Calculated properties

formula	space group	case	method	remark	result
fluorite-type CoSi2	Fm-3m	Cu migration by the vacancy mechanism, path: the lowest for long-range travel, on Co's site, paired with a vacancy of Co	RPBE	not checked against measurements	migration barrier E$_m$ 2.22 eV
HfN	Fm-3m	Au migration by the interstitial mechanism	DFT (r2SCAN)	not checked against measurements	3D migration barrier 2.86 eV; formation energy of the highest transition state for Au migration, referenced to bulk Au 13.24 eV; energy of the true interstitial relative to the lowest-energy configuration, in which it occupies a host site 2.76 eV; interstitial migration energy E$_m$ along a path that never takes a substitutional site 0.10 eV
wurtzite gallium nitride	-	migration of the $\mathrm{Zr_{Ga}}$–$\mathrm{Vac_{Ga}}$ pair, path: the lowest for long-range travel, charge -2	hybrid DFT (HSE06)	not checked against measurements	migration barrier E$_m$ 2.72 eV
diffusion of the pair of substitutional Ge and a vacancy on Si sites along the Σ19 (331)[1-10] symmetric tilt grain boundary in diamond-cubic Si	-	net charge 0 e	DD-PBE0	not checked against measurements; not relaxed in its magnetic state; its electronic state is unsure	[1$\bar{1}$0] migration barrier 1.42 eV; [11$\bar{6}$] migration barrier 1.92 eV; lowest-direction migration energy relative to bulk 0.85 eV; migration barrier in the easiest direction minus the bulk's, plus the segregation energy -0.14 eV
sapphire (alumina)	-	migration of the $\mathrm{Sc_{Al}}$–$\mathrm{Vac_{Al}}$ pair, path: the lowest for long-range travel, charge -3	hybrid DFT (HSE06)	not checked against measurements	migration barrier E$_m$ 2.49 eV
MoSi2	I4/mmm	Zn migration by the vacancy mechanism, on Si's site, paired with a vacancy of Si	optB86b-vdW on r2SCAN geometries	not checked against measurements; activation energies built on it missed their lab check	in-plane migration barrier, (001) plane 0.43 eV; upper-bound activation energy for migration in three dimensions 1.19 eV; energy of the highest solute–vacancy exchange transition state above the lowest-energy solute–vacancy pair 0.34 eV
beta-silicon nitride	P6$_3$/m, No. 176	silver interstitial migration, path: the lowest for long-range travel along one line, charge 0	DFT (r2SCAN)	not checked against measurements	migration barrier E$_m$ 0.09 eV; activation volume for migration (positive when the barrier increases with pressure) 0.0 Å^3
Si vacancy on Si-terminated W5Si3-type W5Si3(110)	-	non-reconstructed surface	DFT (PBEsol)	the same calculation in r2SCAN missed its lab check on pure metals' adatoms; another, rearranged cut of this plane is lower	energy barrier to migration parallel to [001] 1.01 eV; effective diffusion barrier along [001], formation energy plus migration barrier, stoichiometric crystal at 300 °C 1.44 eV
HfZrO4	Pc	F migration by the interstitial mechanism, an ordered alloy, path: the lowest for long-range travel along one line, charge -1	hybrid DFT (HSE06)	not checked against measurements	migration barrier E$_m$ 0.87 eV
trigonal Al$_3$Pd$_2$	P$\bar{3}$m1, No. 164	$\mathrm{Al_{i}}$ center	RPBE	the same calculation in r2SCAN missed its lab check on diffusion in compounds	migration barrier in the basal plane 0.76 eV; activation energy for diffusion in the basal plane (formation + migration), stoichiometric crystal at 300 °C 1.30 eV; migration energy along the c axis 0.41 eV; activation enthalpy for diffusion parallel to c, ΔH$_f$ + ΔH$_m$, at stoichiometry and 300 °C 0.95 eV
the Ta adatom on Si/Ta-terminated CuAl2-type Ta2Si(101)	-	ideal cut, lowest-energy termination	RPBE	the same calculation in r2SCAN missed its lab check on pure metals' adatoms; its lowest form is Ta on Si's site plus Si adatom; this ideal face wouldn't be stable in equilibrium	energy barrier to migration parallel to [$\bar{1}$$\bar{1}$1] 1.49 eV; effective diffusion barrier along [$\bar{1}$$\bar{1}$1], formation energy plus migration barrier, stoichiometric crystal at 300 °C 1.77 eV; saddle-point energy for migration along [$\bar{1}$$\bar{1}$1] relative to the path's lowest metastable state 1.28 eV
hexagonal tantalum disilicide (TaSi$_2$)	P6$_2$22, No. 180	magnesium diffusion by exchange with a vacancy, Si-site substitutional–vacancy pair, vacancy also on the Si site	PBEsol on r2SCAN geometries	not checked against measurements; activation energies built on it missed their lab check	migration barrier E$_m$ (∥ [001]) 0.98 eV; upper-bound activation energy for migration in three dimensions 1.30 eV; energy of the highest solute–vacancy exchange transition state above the lowest-energy solute–vacancy pair 0.45 eV
CuAu-I ordered InGaAs2	P-4m2	Mg migration by the interstitial mechanism, an ordered alloy, path: the lowest for long-range travel within one plane, charge +2	hybrid DFT (HSE06)	not checked against measurements	migration barrier E$_m$ 0.88 eV
cubic iridium (Ir)	Fm$\bar{3}$m, No. 225	migration of the iridium vacancy, matrix self-diffusion	optB86b-vdW on r2SCAN geometries	not checked against measurements	3D migration barrier 2.56 eV
4H-silicon carbide	P6$_3$mc, No. 186	ruthenium interstitial migration, path: the lowest for long-range travel within one plane, charge +2	DFT (r2SCAN)	not checked against measurements	migration barrier E$_m$ 3.31 eV
the Al vacancy on Sc-terminated C15 Al2Sc(100)	-	ideal cut, lowest-energy termination	DFT (PBEsol)	the same calculation in r2SCAN missed its lab check on pure metals' adatoms; its lowest form is Sc vacancy plus Sc on Al's site; this ideal face wouldn't be stable in equilibrium	E$_m$ (faster of two perpendicular surface axes) 1.16 eV; activation energy of diffusion, formation plus migration (along the faster of two perpendicular surface axes, stoichiometric crystal at 300 °C) 1.68 eV; migration barrier counted from the lowest metastable state on its path (along the faster of two perpendicular surface axes) 0.78 eV; E$_m$ (slower of two perpendicular surface axes) 1.93 eV; activation energy of diffusion, formation plus migration (along the slower of two perpendicular surface axes, stoichiometric crystal at 300 °C) 2.45 eV; migration barrier counted from the lowest metastable state on its path (along the slower of two perpendicular surface axes) 1.55 eV
Rh_ad on Al-terminated RhAl(210) (CsCl prototype)	-	unreconstructed surface, lowest-energy termination	DFT (r2SCAN)	this method missed its lab check on pure metals' adatoms; a lower path may exist; uses lower magnetic states in which it wasn't relaxed	migration energy E$_m$ for motion across [001] 2.51 eV; E$_f$ + E$_m$, diffusion ⊥ [001], stoichiometric, 300 °C 3.14 eV
Y vacancy on Al/Y-terminated D019 Al3Y(10-10)	-	unreconstructed surface, lowest-energy termination	DFT (r2SCAN)	this method missed its lab check on pure metals' adatoms; a lower path may exist	energy barrier to migration parallel to [001] 2.46 eV; effective diffusion barrier along [001], formation energy plus migration barrier, stoichiometric crystal at 300 °C 3.17 eV
diffusion of the Al vacancy along the metastable form of the coincidence interface of Al3Sc(111) with N-terminated wurtzite AlN(000-1)	-	4:13 coincidence cell, rotation angle 13.9°, AlN strained by 3.2% and 3.2%	DFT (r2SCAN)	this method missed its lab check; an idealized interface; the clean interface may be only metastable	[10$\bar{1}$] migration barrier 1.41 eV; [$\bar{1}$2$\bar{1}$] migration barrier 1.41 eV; lowest-direction migration energy relative to bulk 0.36 eV; migration barrier in the easiest direction minus the bulk's, plus the segregation energy -0.81 eV
orthorhombic hafnium disilicide (HfSi$_2$)	Cmcm, No. 63	$\mathrm{Si_{i}}$ center	DFT (r2SCAN)	this method missed its lab check on diffusion in compounds	energy barrier for migration in the a direction, E$_m$ 0.80 eV; activation energy for diffusion along a (formation + migration), stoichiometric crystal at 300 °C 4.34 eV; E$_m$ along b 1.37 eV; total diffusion barrier along the b axis including defect formation, at stoichiometry and 300 °C 4.92 eV; migration energy along the c axis 0.84 eV; activation enthalpy for diffusion parallel to c, ΔH$_f$ + ΔH$_m$, at stoichiometry and 300 °C 4.38 eV
cubic hafnium carbide (HfC)	Fm$\bar{3}$m, No. 225	copper diffusion by exchange with a vacancy, Hf-site substitutional–vacancy pair, vacancy also on the Hf site	HSE06 on r2SCAN geometries	not checked against measurements; a lower path may be missing; a hybrid on so coarse a k-mesh is unreliable in a metal; activation energies built on it missed their lab check	3D migration barrier 5.90 eV
cubic titanium carbide (TiC)	Fm$\bar{3}$m, No. 225	manganese diffusion by exchange with a vacancy, C-site substitutional–vacancy pair, vacancy also on the C site	PBEsol on r2SCAN geometries	not checked against measurements; a lower path may be missing; activation energies built on it missed their lab check	3D migration barrier 1.32 eV; energy of the highest solute–vacancy exchange transition state above the lowest-energy solute–vacancy pair 0.49 eV
Zr	P63/mmc	Ru migration by the interstitial mechanism	RPBE on r2SCAN geometries	not checked against measurements; activation energies built on it missed their lab check	3D migration barrier 0.30 eV
hexagonal niobium nitride (NbN)	P$\bar{6}$m2, No. 187	ruthenium interstitial migration	RPBE on r2SCAN geometries	not checked against measurements	in-plane migration barrier, (001) plane 1.51 eV; 3D migration barrier 2.23 eV; formation energy of the highest transition state for Ru migration, referenced to bulk Ru 11.43 eV
hexagonal pentatitanium trisilicide (Ti$_5$Si$_3$)	P6$_3$/mcm, No. 193	nickel diffusion by exchange with a vacancy, Ti-site substitutional–vacancy pair, vacancy also on the Ti site	optB86b-vdW on r2SCAN geometries	not checked against measurements; a lower electronic state may exist; activation energies built on it missed their lab check	migration barrier E$_m$ (∥ [001]) 2.40 eV; energy of the highest solute–vacancy exchange transition state above the lowest-energy solute–vacancy pair 1.68 eV
diffusion of the Si vacancy along the coincidence interface of tetragonal MoSi2(110) with N-terminated TiN(111)	-	4:9 coincidence cell, rotation angle 0.1°, TiN strained by 0.9% and 0.6%	DFT (PBEsol)	the same calculation in r2SCAN missed its lab check; an idealized interface	[$\bar{1}$11] migration barrier 0.92 eV; E$_a$ for in-plane migration perpendicular to [$\bar{1}$11] 0.92 eV; lowest-direction migration energy relative to bulk 0.34 eV; migration barrier in the easiest direction minus the bulk's, plus the segregation energy -0.96 eV
bixbyite yttrium oxide	-	sodium interstitial migration, path: the lowest for long-range travel, charge +1	hybrid DFT (HSE06)	not checked against measurements	migration barrier E$_m$ 1.13 eV
Mo2C	Pbcn	Ni migration by the interstitial mechanism, axes a < c < b	optB86b-vdW on r2SCAN geometries	not checked against measurements	in-plane migration barrier, (010) plane 1.57 eV; 3D migration barrier 1.64 eV; formation energy of the highest transition state for Ni migration, referenced to bulk Ni 4.58 eV
TiTaN2	I41/amd	Mo migration by the interstitial mechanism, an ordered alloy	DFT (r2SCAN)	not checked against measurements	migration barrier E$_m$ (∥ [100]) 1.33 eV; 3D migration barrier 1.51 eV; formation energy of the highest transition state for Mo migration, referenced to bulk Mo 9.55 eV
the Al adatom on Al-terminated Cmmm Al2Ti(001)	-	ideal cut, lowest-energy termination, with the a axis shorter than b	DFT (PBEsol)	the same calculation in r2SCAN missed its lab check on pure metals' adatoms; this ideal face wouldn't be stable in equilibrium	energy barrier to migration parallel to [100] 0.60 eV; saddle-point energy for migration along [100] relative to the path's lowest metastable state 0.17 eV; migration energy E$_m$ for motion across [100] 0.95 eV
the Al vacancy on fcc Al(331)	-	in a larger cell of 135 sites, ideal cut	DFT (PBEsol)	the same calculation in r2SCAN missed its lab check on pure metals' adatoms	energy barrier to migration parallel to [$\bar{1}$10] 0.54 eV; migration energy E$_m$ for motion across [$\bar{1}$10] 1.12 eV
Ti2N	P42/mnm	W migration by the interstitial mechanism	RPBE on r2SCAN geometries	not checked against measurements	migration barrier E$_m$ (∥ [110]) 0.59 eV; 3D migration barrier 0.69 eV; formation energy of the highest transition state for W migration, referenced to bulk W 6.90 eV; energy of the true interstitial relative to the lowest-energy configuration, in which it occupies a host site 0.38 eV; interstitial migration energy E$_m$ along a path that never takes a substitutional site 0.31 eV